Simulation summary

| crystal | symmetry | system | theory | remark | result | expt. |
|---|---|---|---|---|---|---|
| Mn3ZrS5 | C2/m | - | r2SCAN+rVV10 | - | E_form -1.32 eV atom⁻¹ | - |
| Li2CaB6Te2 | Cm | - | r2SCAN+rVV10 | - | calculated minimum direct energy gap 0.60 eV | - |
| LuYMgSnO6 | R3 | - | an optimally tuned hybrid with spin-orbit coupling | - | calculated band-gap energy 6.25 eV | - |
| TaPtTe3 | P2_1/m | - | r2SCAN+rVV10 | - | E_form -0.39 eV atom⁻¹ | - |
| Y5Sb3O14 | Pm | - | r²SCAN | - | theoretical density 5.79 g/cm³; decomposition energy ΔEd (compound minus competing phases) 32 meV per atom; crystal binding energy relative to isolated atoms 6.02 eV atom⁻¹ | - |
| MnRhO2(SeO3) | P2_12_12_1 | - | r2SCAN+U+rVV10 | the magnetic order is undecided | largest local moment 3.38 μ_B; volume magnetization μ0M 0.52 T; lowest energy among non-FM spin configurations, referenced to FM 0.0 meV per magnetic atom | - |
| FeGeS2 | C2/c | - | r2SCAN+rVV10 | - | theoretical density 3.51 g/cm³; decomposition energy ΔEd (compound minus competing phases) 71 meV per atom; crystal binding energy relative to isolated atoms 4.15 eV atom⁻¹ | - |
| chromium(III) telluride | P-31c | - | r²SCAN | - | theoretical density 6.27 g/cm³; decomposition energy ΔEd (compound minus competing phases) -9 meV per atom; crystal binding energy relative to isolated atoms 3.21 eV atom⁻¹; density of states at the Fermi energy 0.23 per eV per atom | density 7 g/cm³ |
| Ti3RuO8 | Cm | - | r2SCAN+U | - | theoretical density 4.91 g/cm³; decomposition energy ΔEd (compound minus competing phases) 27 meV per atom | - |
| LaMnAlO4 | Pca2_1 | - | r2SCAN+U | - | mean atomic volume 11.8 Å^3/atom | - |
| Au2RuO3 | C2/m | - | r²SCAN | - | E_form -0.39 eV atom⁻¹ | - |
| LaGaO2 | Cmcm | ISPIN = 1 | r²SCAN | - | E_form -2.66 eV atom⁻¹ | - |
| NaNbO3 | Cmcm | - | DD-r2SCANH with spin-orbit coupling | - | Eg^dir − Eg (DD-r2SCANH) 0.09 eV | - |
| CoZn2In | P4_2/mnm | - | r²SCAN | - | largest local moment 1.20 μ_B; volume magnetization μ0M 0.17 T; abs((N_↑ − N_↓)/(N_↑ + N_↓)) at EF 96 %; lowest energy among non-FM spin configurations, referenced to FM 39 meV per magnetic atom | - |
| Ca5MgFe4(CO2)2(CO3)12 | P1 | - | r2SCAN+U | - | largest local moment 3.95 μ_B; volume magnetization μ0M 0.00 T; lowest energy among non-FM spin configurations, referenced to FM -13 meV per magnetic atom | - |
| CaMg2N2 | P-3m1 | - | derived from diffusion Monte Carlo on cohesion (with LDA's fixed nodes) and from the RPA on formation and cohesion (on r2SCAN's orbitals) | - | RPA underbinding in the cohesive energy 0.16 eV atom⁻¹ | - |
| LiFeSe2 | Pna21 | - | r2SCAN+rVV10 | - | largest local moment 3.49 μ_B; volume magnetization μ0M 0.00 T; lowest energy among non-FM spin configurations, referenced to FM -451 meV per magnetic atom | - |
| Cu2Mg3O5 | C2/m | - | r2SCAN+U | - | net magnetization 0.00 μB/atom | - |
| Re(NH3)2O(OH)2·2H2O | P-1 | - | r2SCAN+rVV10 | - | calculated band-gap energy 0.00 eV | - |
| Zr3CoZn | P4mm | - | r²SCAN | - | mean atomic volume 18.7 Å^3/atom | - |
| Ba2Al2Se5 | C2/c | - | r²SCAN | - | net magnetization 0.00 μB/atom | - |
| Ru4C | Cmmm | - | r²SCAN | - | E_form 0.24 eV atom⁻¹ | - |
| Sr2Sc2Te5 | Immm | - | r²SCAN | - | calculated band-gap energy 0.44 eV | - |
| LaInSe3 | P2_1/m | - | r2SCAN+rVV10 | - | E_form -1.52 eV atom⁻¹ | - |
| Ag2InSbO6 | P1 | - | r2SCAN+rVV10 | - | largest local moment 0.40 μ_B; volume magnetization μ0M 0.00 T; lowest energy among non-FM spin configurations, referenced to FM -34 meV per magnetic atom | - |
| SbICl6 | C2/m | - | optB86b-vdW | - | chain binding energy 116 meV/Å; energy of the isolated chain relative to the most stable bulk phase 172 meV/Å | - |
| Zr2Te3F2 | P2/m | - | r2SCAN+rVV10 | - | net magnetization 0.00 μB/atom | - |
| CoHf2Se6 | C2/m | - | r2SCAN+rVV10 | - | theoretical density 7.48 g/cm³; decomposition energy ΔEd (compound minus competing phases) 187 meV per atom; crystal binding energy relative to isolated atoms 4.81 eV atom⁻¹; density of states at the Fermi energy 0.10 per eV per atom | - |
| HfFeSi | P-62m | double counting: fixed, kelvin: 600 | r2SCAN+DMFT at 600 K with a fixed double counting, paramagnetic | - | PM-state E_gap (DMFT) 0.0 eV | - |
| Ti2Ga2N | P2_1/m | - | r²SCAN | - | net magnetization 0.00 μB/atom | - |
| NbCo2 | C2/m | - | r2SCAN+rVV10 | - | largest local moment 1.88 μ_B; volume magnetization μ0M 0.00 T; abs((N_↑ − N_↓)/(N_↑ + N_↓)) at EF 0.00 % | - |
| ZrIrS4 | Pm | - | r2SCAN+rVV10 | - | calculated band-gap energy 0.00 eV | - |